{"formula": "Mg₃TeO₆", "sg": "R-3", "case": "substitutional nitrogen on the oxygen site (N_O), 18f lattice site located at 0.03, 0.19, 0.88", "xc": "hybrid DFT (HSE06)", "(1+/0) CTL above the VBM [eV]": 1.31, "(1+/0) CTL below the CBM [eV]": 3.79, "(0/1−) CTL above the VBM [eV]": 2.66, "(0/1−) CTL below the CBM [eV]": 2.44}
{"formula": "tetragonal TiBaO₃", "sg": "P4mm", "case": "substitutional molybdenum on the titanium site (Mo_Ti)", "xc": "r²SCAN with HSE06 band edges", "remark": "further charges may be stable; By its imaginary polar vibration the perfect crystal would distort at 0 K, and these numbers are for the undistorted form", "zero-phonon line (ZPL) for hole capture at q = +1 [eV]": 2.47, "lattice relaxation energy for hole capture by the +1 charge state [eV]": 0.87, "mean phonon energy ħω for hole capture at q = +1 [meV]": 76, "lower limit on the Huang–Rhys factor for hole capture by a center of charge +1": 11.4, "classical NMP hole-capture barrier (initial charge state +1) [eV]": 0.73, "luminescence band maximum for radiative capture of a hole by the defect with charge +1 [eV]": 1.59}